Calculated properties

HSE predicts that BaLa₂MgS₅ (I4/mcm, no. 140) (-2% uniaxial strain parallel to [110]) has a theoretical lowest direct band-gap energy E_dir of 2.280 eV.

r²SCAN predicts that α-niobium dioxide (I4₁/a, no. 88) (at p = 3 GPa) has a theoretical lowest direct band-gap energy E_dir of 0.787 eV.

PBEsol0 gives Cd₂HgS₂Te (I-4m2, no. 119) a theoretical lowest direct band-gap energy E_dir of 1.515 eV.

HSE06+D3 predicts that Cl₄GaHg (P-1, no. 2) (-1.2% uniaxial strain parallel to [100]) has a theoretical lowest direct band-gap energy E_dir of 4.131 eV, a strain energy Es of 0.284 meV per atom and a uniaxial stress (+ tensile, − compressive) of -0.154 GPa.